{"compound": "rhombohedral Ru", "space_group": "R-3m", "system": "(11-20) slab, 6.7 Å thick layer", "method": "AM05", "density of states within about 0.2 eV of the Fermi energy [states/eV per atom]": 1.293}
{"compound": "monoclinic FLaO4Te", "space_group": "C2/m", "system": "(010) slab, 7.6 Å thick layer", "method": "r2SCAN+D3(BJ)-ATM", "ionization potential (IP) [eV]": 7.72}
{"compound": "trigonal Mg4NiO8Zn3", "space_group": "P3m1", "method": "DFT-HSE06", "magnetic moment [μB/atom]": 0.12}
{"compound": "hexagonal AlPtU", "space_group": "P-62m", "system": "Al-site Sn, 1 out of 9", "method": "DFT-PBEsol", "lattice parameter a [Å]": 6.902, "cell length c [Å]": 4.142, "mean dopant-site bond length (CN = 12) [Å]": 3.039, "lattice volume change on a per-atom basis [%]": 1.513}
{"compound": "orthorhombic CoNi5Zn6", "space_group": "Cmmm", "system": "(010) slab, 17.4 Å thick layer", "method": "PET-OMat-S (machine-learned potential)", "surface energy σ [J m⁻²]": 1.52}
{"compound": "ZrCuSn", "space_group": "P-6m2", "system": "(11-20) surface, 6.6 Å film", "method": "DFT-PBEsol", "WF [eV]": 4.28}
{"compound": "rhombohedral AuLaO", "space_group": "R-3m", "system": "(11-20) slab, 4.1 Å thick layer", "method": "DFT-HSE06", "surface energy σ [J m⁻²]": 0.63}
{"compound": "tetragonal Ni2VZn", "space_group": "P4/mmm", "system": "Zn-site Al, 1 out of 8", "method": "DFT-PBEsol", "ΔE_sub [eV]": -0.64}
{"compound": "PdAg8", "space_group": "I4/mmm", "method": "N12", "average volume per atom [A^3/atom]": 16.8}
{"compound": "tetragonal Al2AsGaSb2", "space_group": "I-4m2", "system": "(100) slab, 4.2 Å thick layer", "method": "DFT-HSE06", "surface energy σ [J m⁻²]": 0.51}
{"compound": "Sc2PdCu2", "space_group": "I4/mmm", "system": "(101) surface, 9.6 Å film", "method": "DFT-PBEsol", "density of states within about 0.2 eV of the Fermi energy [states/eV per atom]": 0.684}
{"compound": "rhombohedral Cu5NiPt2", "space_group": "R3m", "system": "(11-20) slab, 5.3 Å thick layer", "method": "DFT-PBEsol", "density of states within about 0.2 eV of the Fermi energy [states/eV per atom]": 0.762, "near-E_F spin polarization [%]": -50.68, "largest atomic spin magnetic moment [μB]": 0.741}